Simulation summary

orthorhombic Ge2AsTe3 (No. 71); r2SCAN+rVV10; bare Drude plasma energy: 6.30 eV; unscreened plasma energy (minimum over polarisation directions): 5.91 eV; lowest plasmon excitation energy: 5.90 eV; plasmonic quality factor −ε1/ε2 at 633 nm: 1.4; solar absorptance αs (opaque): 17 %; visible light transmittance of a 10 nm film: 12 %
tetragonal MgZr2Rh (No. 99); r2SCAN; bare Drude plasma energy: 3.56 eV; unscreened plasma energy (minimum over polarisation directions): 3.30 eV; lowest plasmon excitation energy: 13.85 eV; plasmonic quality factor −ε1/ε2 at 633 nm: 0.12; solar absorptance αs (opaque): 40 %; visible light transmittance of a 10 nm film: 21 %
tetragonal SrAg8Al4 (No. 139); r2SCAN; bare Drude plasma energy: 4.85 eV; unscreened plasma energy (minimum over polarisation directions): 4.61 eV; plasmonic quality factor −ε1/ε2 at 633 nm: 0.79; solar absorptance αs (opaque): 30 %; visible light transmittance of a 10 nm film: 27 %; spectral width of the indefinite-permittivity range: 0.00 eV
Sr4Ag3Bi8 (P-4m2); r2SCAN+rVV10; bare Drude plasma energy: 4.07 eV; unscreened plasma energy (minimum over polarisation directions): 2.11 eV; lowest plasmon excitation energy: 12.36 eV; plasmonic quality factor −ε1/ε2 at 633 nm: 1.4; solar absorptance αs (opaque): 33 %; visible light transmittance of a 10 nm film: 65 %
cubic V3Zn3C (No. 227); r2SCAN; bare Drude plasma energy: 1.43 eV; lowest plasmon excitation energy: 16.72 eV; solar absorptance αs (opaque): 43 %; visible light transmittance of a 10 nm film: 25 %; average interband dielectric loss factor ε″ over the 800–2500 nm band: 44
cubic TiV2Ir (No. 216); r2SCAN; bare Drude plasma energy: 4.26 eV; lowest plasmon excitation energy: 13.58 eV; solar absorptance αs (opaque): 39 %; visible light transmittance of a 10 nm film: 14 %; average interband dielectric loss factor ε″ over the 800–2500 nm band: 41
tetragonal La2Ni2Ga (No. 127); r2SCAN; bare Drude plasma energy: 3.73 eV; unscreened plasma energy (minimum over polarisation directions): 3.45 eV; lowest plasmon excitation energy: 12.28 eV; plasmonic quality factor −ε1/ε2 at 633 nm: 0.07; solar absorptance αs (opaque): 38 %; visible light transmittance of a 10 nm film: 21 %
monoclinic Sr3Rh2Zn4 (No. 12); r2SCAN; bare Drude plasma energy: 4.29 eV; unscreened plasma energy (minimum over polarisation directions): 3.19 eV; lowest plasmon excitation energy: 6.04 eV; plasmonic quality factor −ε1/ε2 at 633 nm: 0.28; solar absorptance αs (opaque): 40 %; visible light transmittance of a 10 nm film: 32 %
orthorhombic Pr2Zn3Ge6 (No. 63); r2SCAN; bare Drude plasma energy: 2.90 eV; unscreened plasma energy (minimum over polarisation directions): 1.69 eV; lowest plasmon excitation energy: 14.98 eV; solar absorptance αs (opaque): 44 %; visible light transmittance of a 10 nm film: 16 %; spectral width of the indefinite-permittivity range: 0.00 eV
trigonal Ag2Zn (No. 164); r2SCAN; bare Drude plasma energy: 9.27 eV; unscreened plasma energy (minimum over polarisation directions): 8.68 eV; plasmonic quality factor −ε1/ε2 at 633 nm: 3.2; solar absorptance αs (opaque): 15 %; visible light transmittance of a 10 nm film: 43 %; spectral width of the indefinite-permittivity range: 0.00 eV
monoclinic Y4Ni2Ag5 (No. 10); r2SCAN; bare Drude plasma energy: 3.54 eV; unscreened plasma energy (minimum over polarisation directions): 2.81 eV; lowest plasmon excitation energy: 10.79 eV; plasmonic quality factor −ε1/ε2 at 633 nm: 0.42; solar absorptance αs (opaque): 38 %; visible light transmittance of a 10 nm film: 31 %
tetragonal ZrNiPtZn (No. 119); r2SCAN; bare Drude plasma energy: 2.74 eV; unscreened plasma energy (minimum over polarisation directions): 2.64 eV; lowest plasmon excitation energy: 15.01 eV; solar absorptance αs (opaque): 45 %; visible light transmittance of a 10 nm film: 21 %; spectral width of the indefinite-permittivity range: 0.00 eV
tetragonal Pd15CuBi4 (No. 123); r2SCAN; bare Drude plasma energy: 2.36 eV; unscreened plasma energy (minimum over polarisation directions): 1.81 eV; plasmonic quality factor −ε1/ε2 at 633 nm: 0.20; solar absorptance αs (opaque): 36 %; visible light transmittance of a 10 nm film: 15 %; spectral width of the indefinite-permittivity range: 0.00 eV
hexagonal Zr2NiAl3 (No. 194); r2SCAN; bare Drude plasma energy: 3.31 eV; unscreened plasma energy (minimum over polarisation directions): 2.66 eV; lowest plasmon excitation energy: 17.20 eV; solar absorptance αs (opaque): 45 %; visible light transmittance of a 10 nm film: 23 %; spectral width of the indefinite-permittivity range: 0.00 eV
tetragonal La2Ir3PtGe4 (No. 115); r2SCAN; bare Drude plasma energy: 3.81 eV; unscreened plasma energy (minimum over polarisation directions): 1.71 eV; lowest plasmon excitation energy: 16.10 eV; plasmonic quality factor −ε1/ε2 at 633 nm: 0.19; solar absorptance αs (opaque): 44 %; visible light transmittance of a 10 nm film: 36 %
Y4Ni2Ga5 (P2/m); r2SCAN; bare Drude plasma energy: 4.06 eV; unscreened plasma energy (minimum over polarisation directions): 3.03 eV; lowest plasmon excitation energy: 14.04 eV; plasmonic quality factor −ε1/ε2 at 633 nm: 0.41; solar absorptance αs (opaque): 37 %; visible light transmittance of a 10 nm film: 30 %
Y4GaAsSe2 (P2/m); r2SCAN; bare Drude plasma energy: 2.38 eV; unscreened plasma energy (minimum over polarisation directions): 2.20 eV; lowest plasmon excitation energy: 15.85 eV; solar absorptance αs (opaque): 60 %; visible light transmittance of a 10 nm film: 48 %; spectral width of the indefinite-permittivity range: 0.00 eV
monoclinic Mg2Cu2Zn (No. 15); r2SCAN; bare Drude plasma energy: 6.33 eV; unscreened plasma energy (minimum over polarisation directions): 5.61 eV; lowest plasmon excitation energy: 11.50 eV; plasmonic quality factor −ε1/ε2 at 633 nm: 1.4; solar absorptance αs (opaque): 21 %; visible light transmittance of a 10 nm film: 23 %
rhombohedral Ta6Nb (No. 148); r2SCAN; bare Drude plasma energy: 7.59 eV; unscreened plasma energy (minimum over polarisation directions): 7.51 eV; plasmonic quality factor −ε1/ε2 at 633 nm: 0.58; solar absorptance αs (opaque): 32 %; visible light transmittance of a 10 nm film: 43 %; average interband dielectric loss factor ε″ over the 800–2500 nm band: 9.1
cubic Li2AuBi (No. 216); r2SCAN; bare Drude plasma energy: 3.48 eV; lowest plasmon excitation energy: 12.28 eV; solar absorptance αs (opaque): 55 %; visible light transmittance of a 10 nm film: 35 %; average interband dielectric loss factor ε″ over the 800–2500 nm band: 17
YPt3Al2 (P63/mmc); r2SCAN; bare Drude plasma energy: 4.99 eV; unscreened plasma energy (minimum over polarisation directions): 4.36 eV; lowest plasmon excitation energy: 16.61 eV; plasmonic quality factor −ε1/ε2 at 633 nm: 0.30; solar absorptance αs (opaque): 41 %; visible light transmittance of a 10 nm film: 39 %
orthorhombic HfZr5Zn6 (No. 65); r2SCAN; bare Drude plasma energy: 2.03 eV; lowest plasmon excitation energy: 15.33 eV; solar absorptance αs (opaque): 45 %; visible light transmittance of a 10 nm film: 17 %; spectral width of the indefinite-permittivity range: 0.00 eV; average interband dielectric loss factor ε″ over the 800–2500 nm band: 33
NbPt6Cu5 (Cmmm); r2SCAN; bare Drude plasma energy: 4.71 eV; unscreened plasma energy (minimum over polarisation directions): 4.51 eV; plasmonic quality factor −ε1/ε2 at 633 nm: 0.06; solar absorptance αs (opaque): 35 %; visible light transmittance of a 10 nm film: 15 %; spectral width of the indefinite-permittivity range: 0.00 eV
tetragonal ScTiRu2 (No. 123); r2SCAN; bare Drude plasma energy: 6.00 eV; unscreened plasma energy (minimum over polarisation directions): 5.68 eV; lowest plasmon excitation energy: 10.91 eV; solar absorptance αs (opaque): 43 %; visible light transmittance of a 10 nm film: 16 %; spectral width of the indefinite-permittivity range: 0.00 eV
orthorhombic La3Pd3Al (No. 63); r2SCAN; bare Drude plasma energy: 2.84 eV; unscreened plasma energy (minimum over polarisation directions): 2.17 eV; lowest plasmon excitation energy: 11.11 eV; plasmonic quality factor −ε1/ε2 at 633 nm: 0.52; solar absorptance αs (opaque): 39 %; visible light transmittance of a 10 nm film: 35 %
CaLaMg2Ge2 (P-3m1); r2SCAN; bare Drude plasma energy: 3.33 eV; unscreened plasma energy (minimum over polarisation directions): 1.82 eV; lowest plasmon excitation energy: 13.00 eV; solar absorptance αs (opaque): 53 %; visible light transmittance of a 10 nm film: 26 %; spectral width of the indefinite-permittivity range: 0.20 eV
monoclinic Zn2InGa6 (No. 12); r2SCAN; bare Drude plasma energy: 7.68 eV; unscreened plasma energy (minimum over polarisation directions): 6.03 eV; lowest plasmon excitation energy: 12.93 eV; plasmonic quality factor −ε1/ε2 at 633 nm: 1.4; solar absorptance αs (opaque): 16 %; visible light transmittance of a 10 nm film: 10 %
monoclinic Sc3Bi2Se (No. 12); r2SCAN+rVV10; bare Drude plasma energy: 3.33 eV; unscreened plasma energy (minimum over polarisation directions): 3.19 eV; lowest plasmon excitation energy: 16.14 eV; solar absorptance αs (opaque): 57 %; visible light transmittance of a 10 nm film: 32 %; spectral width of the indefinite-permittivity range: 0.00 eV
tetragonal Sc5Ru4Zn (No. 123); r2SCAN; bare Drude plasma energy: 5.77 eV; unscreened plasma energy (minimum over polarisation directions): 5.39 eV; lowest plasmon excitation energy: 11.65 eV; solar absorptance αs (opaque): 42 %; visible light transmittance of a 10 nm film: 32 %; spectral width of the indefinite-permittivity range: 0.00 eV
KIrP (P4/nmm); r2SCAN+rVV10; bare Drude plasma energy: 3.03 eV; unscreened plasma energy (minimum over polarisation directions): 0.91 eV; lowest plasmon excitation energy: 4.91 eV; interband transition threshold: 0.39 eV; photon-energy span of the clear window above the plasmon: 0.00 eV; solar absorptance αs (opaque): 64 %
trigonal Pd4Cu2Zn3 (No. 164); r2SCAN; bare Drude plasma energy: 6.04 eV; unscreened plasma energy (minimum over polarisation directions): 5.02 eV; plasmonic quality factor −ε1/ε2 at 633 nm: 0.77; solar absorptance αs (opaque): 31 %; visible light transmittance of a 10 nm film: 30 %; spectral width of the indefinite-permittivity range: 0.00 eV
tetragonal MgNi9Ge2 (No. 123); r2SCAN; bare Drude plasma energy: 2.85 eV; unscreened plasma energy (minimum over polarisation directions): 2.54 eV; lowest plasmon excitation energy: 17.51 eV; plasmonic quality factor −ε1/ε2 at 633 nm: 0.44; solar absorptance αs (opaque): 33 %; visible light transmittance of a 10 nm film: 19 %